According to LDA, cubic Laves phase HfV2 has a longitudinal sound speed of 4.20 km/s, a transverse elastic wave velocity of 0.957 km/s and a T_Debye of 131 K. As measured, it has a Debye temperature of 190 K (calorimetric, low-temperature specific heat).
At the r2SCAN+rVV10 level, Ce3Pd3Bi4 in I-43d shows a longitudinal sound speed of 3.27 km/s, a transverse elastic wave velocity of 1.65 km/s and a T_Debye of 188 K.